First-principles data

Crystal & Symmetry & System & Theory & Remark & Valence band maximum below the vacuum level [eV] \\
\hline
SnSiC₂(110) & I4̄2d & 10.1 Å thick layer & DFT-PBE & - & 5.12 \\
germanium(II) telluride (GeTe) & - & film, in (112̄0) orientation,, film thickness ~13 Å & DFT-r2SCAN & - & 4.93 \\
SiCO₄(110) & C222₁ & 4.4 Å thick layer & DFT-PBEsol & - & 8.58 \\
Ga₆TeSe₃S₂ & Cm & two-dimensional (2D) nanosheet, 3L & PBE+D3(BJ) & doubtful & 5.69 \\